Computed values

With HSE, we obtain for neutral C at an interstitial site in B2 YIn (No. 221) (32-atom cell, Y-rich) (remark: doubtful: it includes the strain energy of another functional's geometry) a defect formation enthalpy ΔH$_{f}$ of 0.41 eV. With r²SCAN, we obtain for the neutral Pt vacancy in W$_{3}$Mo$_{3}$RhPt (No. 115) (32-atom cell, from the pure elements) a defect formation enthalpy ΔH$_{f}$ of 4.20 eV. With HSE, we obtain for a (001)-oriented slab of Cu$_{3}$Sn (about 10 Å thick, with Ti for the outermost Sn) a computed band gap E$_{g}$ of 0.00 eV. With LDA, we obtain for a (101)-oriented slab of Sc$_{2}$Sb (about 7 Å thick) a density of states within about 0.2 eV of the Fermi energy of 1.321 states/eV per atom. Calculations on K at the Ba position in BaCuP$_{2}$O$_{7}$ (No. 2) (1 in 4) with GGA-PBEsol yield a computed max. energy gap near E$_{F}$ of 3.357 eV and a computed E$_{LUMO}$ − E$_{HOMO}$ of 0.000 eV. Calculations on Ba$_{4}$Ag$_{2}$N(010) (No. 11) (11.5 Å film) with PET-OMAD-S (machine-learned potential) (remark: doubtful: the cells may differ in a second way, such as a distortion that only some of them made, so their differences needn't come from the stated change) yield a surface energy per unit area of 0.19 J m-2. With SevenNet-l3i5 (machine-learned potential), we obtain for Ag substituting for Mg in Cs3MgH5 (I4/mcm) (1 in 4) a substitution energy E$_{sub}$ of 1.08 eV. With vdW-DF3-opt1, we obtain for MoPd$_{2}$(100) (No. 63) (12.3 Å film) a density of states within about 0.2 eV of the Fermi energy of 1.038 states/eV per atom. With GGA-PBEsol, we obtain for the (110) surface of Fe2CoPtNi2 (P4mm) (5.5 Å film) a computed band gap E$_{g}$ of 0.00 eV. Calculations on Ir2PdGa3 (P4/mmm) with r2SCAN+D3(BJ)+SOC yield an E$_{form}$ of -0.49 eV/atom. Calculations on CuCdAlS$_{3}$ (No. 8) with GGA-PBEsol yield an a-axis lattice constant of 12.72 Å, a length of lattice vector b of 3.819 Å and a c-axis lattice parameter of 5.478 Å. Calculations on Mn2AsSb (P-6m2) with GGA-PBEsol yield a magnetization M of 1.36 μB/atom. With r2SCAN+rVV10, we obtain for the neutral Cu vacancy (next to 4 Ag, 4 Co and 4 Cu) in CoAgCu$_{3}$ (No. 107) (25-atom cell, from the pure elements) (remark: doubtful: it includes the strain energy of another functional's geometry) a defect formation enthalpy ΔH$_{f}$ of 0.96 eV. Calculations on neutral W on the Ti site in TiNbWN$_{3}$ (No. 174) (36-atom cell) with HSE yield a density of states within about 0.4 eV of the Fermi energy of 0.096 states/eV per atom. Calculations on CdZnTe$_{2}$ (No. 26) with bond-order (force field) yield a volume of 30.6 Å^3/atom. With r²SCAN, we obtain for monazite-type strontium selenate(001) (10.4 Å film) an electron affinity of 3.23 eV. With WC, we obtain for the (11-20) surface of RuNi2Cu2 (R-3m) (6.4 Å film) a magnetization M of 0.16 μB/atom. Calculations on the neutral Pt vacancy (next to 8 Al and 2 Cu) in RuPt$_{2}$CuAl$_{8}$ (No. 89) (24-atom cell, from the pure elements) with GGA-PBEsol yield a defect formation enthalpy ΔH$_{f}$ of 2.71 eV. With AM05, we obtain for PdCrO$_{4}$(010) (No. 65) (9.5 Å film) a work function φ of 6.14 eV. Calculations on Hf at the Mo position (site 4 of 5) in TiMo$_{11}$ (No. 12) (1 in 33) with r²SCAN yield a density of states within about 0.4 eV of the Fermi energy of 0.538 states/eV per atom. With r²SCAN, we obtain for Na at the Ca position in Ba$_{2}$CaTaO$_{6}$ (No. 12) (1 in 4) a substitution energy E$_{sub}$ of 5.34 eV. Calculations on Al at the Be position in Li$_{2}$BeSiTe$_{4}$ (No. 82) (1 in 4) with HSE yield a computed max. energy gap near E$_{F}$ of 2.016 eV and a computed E$_{LUMO}$ − E$_{HOMO}$ of 0.000 eV. With r²SCAN, we obtain for Hf$_{4}$C$_{3}$(11$\bar{2}$0) (No. 166) (6.5 Å film) a surface energy per unit area of 3.11 J m-2. With r²SCAN, we obtain for La$_{3}$Pt$_{3}$Ni(100) (No. 44) (6.0 Å film) an average nearest-neighbor distance of 2.719 Å, a film thickness t from the outermost nuclear positions of 4.193 Å and a shortest interatomic distance of 2.413 Å.